Simulation summary

According to r2SCAN with semicore states, an O atom (bonded to 1 In and 2 Ga at 1.85 to 2.20 Å) in In-Ga-Zn oxide (amorphous, 3:2:1 metal atomic ratio) (defect-free, quenched sample 6) (remark: such values missed their lab check; a learned potential made the glass) has a nuclear quadrupole coupling constant C_Q of ¹⁷O of 5.51 MHz.

According to PBEsol on r2SCAN+rVV10 geometries, an MFM capacitor at V = 0 (film: Pca21 Hf0.5Zr0.5O2 (001), both electrodes: TaN (111) with Ta termination) (8 cation planes thick, ordered alloy, rock-salt TaN strained to fit the film, abrupt single-domain model, polarization counted from cubic fluorite, with 1/2 F added for each outermost cation at its top interface, polarized toward the top interface) (remark: not checked against measurements; an electrode reconstructed; an electrode reconstructed in the reference capacitor) has an electron barrier shift ΔΦe at the upper interface (nonstoichiometric minus stoichiometric) of -0.87 eV.